Computed values

According to DFT-r2SCAN, magnesium germanium diarsenide (MgGeAs₂) [P3m1] (remark: doubtful: the result may have an error that comes from the set-up or the analysis) has a mean distance from the As site to its first shell of neighbours of 2.568 Å.